First-principles data

Ga3AlPAs3 [R3m], -1.2% biaxial strain in the (11-20) plane; PBEsol; lowest q = 0 optical phonon frequency ν$_{opt}$ (minus sign if imaginary): 48.56 1/cm
Pd2CoNi [C2/m]; LDA; density of states N(E) averaged over approximately E$_F$ ± 0.2 eV: 1.280 states/eV per atom; average v$_F$: 2.558 10⁵ m/s; electron spin polarization in an energy window around E$_F$: -72.44 %; largest local magnetic moment (spin contribution): 1.915 Bohr magnetons